Calculated properties

crystal  symmetry  method  electronic permittivity by r2SCAN
Pb(BF₄)Cl  No. 31  r²SCAN  3.07
HfS3  P21/m  r²SCAN  6.80
Ba₂ZnS₃  No. 62  r²SCAN  4.96
BaCaMgAs₂  No. 36  r²SCAN  8.09
BaTiN₂  No. 129  r²SCAN  7.63
ZrCuSiAs-type LaZnAsO  -  r²SCAN  8.84
Zn₃Ta₂O₈  No. 15  r²SCAN  4.16
Cu2ZnSiS4  Pc  r²SCAN  6.76
InSiS₃  No. 162  r²SCAN  5.85
CsAg₃Te₃  No. 12  r²SCAN  9.51
K₂Hg₃Ge₂Se₈  No. 41  r²SCAN  5.82
CsSmO₂  No. 194  r²SCAN  3.88